Computed values

Task: estimate the LAK ΔSCF on r2SCAN geometries result for an In atom (neighbours O at 2.10, 2.15, 2.23, 2.32 and 2.50 Å; H at 1.77 Å; nearest metal Zn at 2.78 Å; 1.77 Å from the defect) at an O vacancy holding one H (charge -1; as H on metal; the missing O was bonded to 2 In and 1 Ga; nearest metals Ga at 1.7 Å, In at 1.8 Å, In at 2.2 Å, Ga at 3.3 Å and Zn at 3.5 Å) in non-crystalline InGaZnO₄ formed by cooling at 3 kelvin per picosecond (remark: not checked against measurements; a learned potential made the glass; it may ionize in a larger cell; metals trap two of the electrons, and in HSE06 such forms are almost never as stable as charge +1; without the cell's charged background, about 0.2 eV higher per unit of positive charge).
Answer: In 3d core-level binding energy shift relative to the In average in the defect-free film -0.31 eV